Calculated properties

* WTa (space group Cmmm), -1.5% axial strain in the [010] direction: MACE-MPA-0 (machine-learned potential) elastic strain energy 2.943 meV atom⁻¹, uniaxial stress (+ tensile, − compressive) -3.689 GPa
* HfSn2SiO8 (space group Cmmm), +3% biaxial strain in the (001) plane, other dimensions held: MACE-MPA-0 (machine-learned potential) elastic strain energy 23.20 meV atom⁻¹, avg. in-plane stress (+ = tension) 9.927 GPa
* ordered W0.5Mo0.5S2, 2D sheet, biaxially strained in plane by +2.25%: PET-OMAD-S (machine-learned potential) elastic strain energy 15.20 meV atom⁻¹, average in-plane stress (tensile positive) 3.620 N/m
* ordered MoS0.75Se1.25 (space group P3m1), biaxially strained by +0.8% in the (0001) plane: MACE-MPA-0+D3(BJ) (machine-learned potential) elastic strain energy 1.982 meV atom⁻¹, avg. in-plane stress (+ = tension) 2.011 GPa
* ordered Mg0.5Zn0.5O (space group P3m1), biaxially strained by +3% in the (11-20) plane: LDA elastic strain energy 10.86 meV atom⁻¹, avg. in-plane stress (+ = tension) 5.330 GPa
* anatase-type zirconia, +1.5% axial strain in the [001] direction: PBEsol elastic strain energy 1.152 meV atom⁻¹, uniaxial stress (+ tensile, − compressive) 1.873 GPa
* Mn2YO4 (space group C2/c), biaxially strained by +2% in the (001) plane: SevenNet-0 (machine-learned potential) (remark: not the ground state) elastic strain energy 5.629 meV atom⁻¹, avg. in-plane stress (+ = tension) 3.292 GPa
* Sn3Cu12Sb (space group Pmm2), biaxially strained by -0.75% in the (001) plane: PBE (remark: doubtful) elastic strain energy 0.833 meV atom⁻¹